Computed values

the (100) Al₅Ni₄Ru surface (No. 12) (11.8 Å film) was studied in HISS (remark: doubtful: it includes the strain energy of another functional's geometry), where its E_surf equals 2.06 J m⁻².

The (100) surface of LiSbS (P21/m) (8.8 Å film) was studied in PET-OMAD-S (machine-learned potential), where its E_surf equals 0.28 J m⁻².

Within DFT (PBEsol), the (101̄0) ordered CaCu₂Si₀.₅Ge₀.₅ surface (No. 164) (7.1 Å film) is found to have an E_surf of 1.41 J m⁻².

the (101̄0) Zr₂ScN₃ surface (No. 164) (11.1 Å film) was studied in optB86b-vdW (remark: doubtful: it includes the strain energy of another functional's geometry), where its E_surf equals 3.37 J m⁻².

Within TM, the (001) Au₆Pd₂Cr surface (No. 12) (12.1 Å film) (remark: not the ground state; doubtful: it includes the strain energy of another functional's geometry) is found to have an E_surf of 1.58 J m⁻².

The (010) surface plane of strontium iodide (SrI₂) (No. 61) (7.6 Å film) was studied in PET-OMat-S+D3(BJ) (machine-learned potential), where its E_surf equals 0.23 J m⁻².

the (010) PtRuO₄ surface (No. 14) (6.7 Å film) was studied in HSE06 hybrid DFT (remark: doubtful: it includes the strain energy of another functional's geometry), where its E_surf equals 2.08 J m⁻².

The (001) surface of Ta2Pd (P4/nmm) (9.3 Å film) was studied in MS1 (remark: doubtful: it includes the strain energy of another functional's geometry), where its E_surf equals 3.43 J m⁻².

Within WC, the (110) surface of Ti4MoNi (P4/mmm) (6.6 Å film) (remark: doubtful: it includes the strain energy of another functional's geometry) is found to have an E_surf of 2.18 J m⁻².

the (110) PdPtFe₃Mn surface (No. 25) (6.4 Å film) was studied in r2SCAN meta-GGA, where its E_surf equals 1.81 J m⁻².

the (010) CuYBaSe₃ surface (No. 11) (6.1 Å film) was studied in HISS (remark: doubtful: it includes the strain energy of another functional's geometry), where its E_surf equals 0.78 J m⁻².

The (110) surface of LaPt (Fm-3m) (12.6 Å film) was studied in rev-vdW-DF2, where its E_surf equals 1.19 J m⁻².